Simulation summary

DFT (r2SCAN) run on WMnCo2 [P21/m] finished: max. atomic moment = 3.19 μ_B, saturation magnetic polarisation J_s = 0.00 T, absolute spin polarisation at the Fermi level = 0.00 %, energy change from FM to the most stable non-FM ordering = -27 meV per magnetic atom
r2SCAN+U run on MgMnScO4 [Imma] finished: enthalpy of formation = -2.9 eV atom⁻¹